We ran r²SCAN+U on MgCoMn$_3$O$_8$ in R-3m and found that its formation energy per atom is -1.9 eV per atom.
When SrCa$_7$Mn$_8$O$_{21}$ in P1 is calculated with r²SCAN+U, the formation energy per atom is -2.5 eV per atom.
We ran r²SCAN on Mg$_2$As in I4/mmm and found that its formation energy per atom is -0.5 eV per atom.
We ran r²SCAN on LiCdSbF6 in P312 and found that its formation energy per atom is -2.5 eV per atom.
When Fr$_2$SiSe$_4$ in C2/m is calculated with r²SCAN+rVV10, the formation energy per atom is -1.0 eV per atom.
When Fe$_2$Ni in C2/m is calculated with r²SCAN, the formation energy per atom is 0.0 eV per atom.
We ran r²SCAN on Ca$_2$Ru$_3$RhSi$_4$ in P-4m2 and found that its formation energy per atom is -0.9 eV per atom.
When K$_3$ErY$_2$Se$_6$ in C2/m is calculated with r²SCAN+rVV10, the formation energy per atom is -2.1 eV per atom.